DFT (PBEsol) gives Mn2HfTeO8 [Cmmm] a Debye temperature from elastic wave velocities of 552.1 K.